Calculated properties

With rev-vdW-DF2//r2SCAN+rVV10, we obtain for the reaction O-TaCl4* + BH3 → O-TaHCl3* + BH2Cl (ligand swap with a co-reactant; following O-H* + TaCl5 → O-TaCl4* + HCl; the grafted Ta is bonded to one O and one OH of the surface) on silanol-terminated SiO$_2$(101) in the α-cristobalite structure, α$_{OH}$ = 4.9 OH/nm² (single silanols only) (surface cell area 1.63 nm²) (remark: not checked against measurements; the saddle may be that of another motion) an energy barrier measured from the adsorbed state of 1.12 eV, a ΔE‡ measured from the infinitely separated reactants of 0.28 eV, an energy barrier of the reverse surface reaction, from adsorbed products of 0.40 eV and an overall kinetic barrier for reaction and desorption (largest cumulative climb between any state and a later one) of 1.32 eV. Calculations on the reaction SiHCl3(g) + H* → SiHCl2* + HCl(g) (exchange with a surface group; the two bonds swap partners) at a surface Si atom on H-covered Si(001)-2×1 (surface cell area 2.36 nm²) with ωB97M-V//r2SCAN+rVV10 (remark: not checked against measurements) yield an energy barrier measured from the adsorbed state of 2.13 eV, a ΔE‡ measured from the infinitely separated reactants of 1.75 eV, an energy barrier of the reverse surface reaction, from adsorbed products of 1.39 eV and an overall kinetic barrier for reaction and desorption (largest cumulative climb between any state and a later one) of 2.13 eV. Calculations on the reaction GeH4(g) + H* → GeH3* + H2(g) (exchange with a surface group; the molecule's Ge atom gives one of its own H atoms to the leaving group, and takes the surface's) at a surface Ge atom next to Si on H-covered Si(001)-2×1 (surface cell area 2.36 nm²) with RPBE//r2SCAN+rVV10 (remark: not checked against measurements) yield an energy barrier measured from the adsorbed state of 1.99 eV, a ΔE‡ measured from the infinitely separated reactants of 2.17 eV, an energy barrier of the reverse surface reaction, from adsorbed products of 2.40 eV and an overall kinetic barrier for reaction and desorption (largest cumulative climb between any state and a later one) of 2.17 eV. Calculations on the reaction SiH2Cl2(g) → SiHCl2* + H* (dissociative adsorption) at the two atoms of one dimer (bare Si and bare Si) on clean Si(001)-2×1, with one As atom in the nearest like top site that isn't bonded to the site (2.36 nm² cell) with RPBE//r2SCAN+rVV10 (remark: r2SCAN+rVV10 missed its lab check on barriers) yield an energy barrier measured from the adsorbed state of 0.27 eV, a ΔE‡ measured from the infinitely separated reactants of 0.40 eV, a barrier for the reverse reaction of 2.08 eV and an overall reaction barrier, maximum energy rise from any state to a subsequent state of 0.40 eV.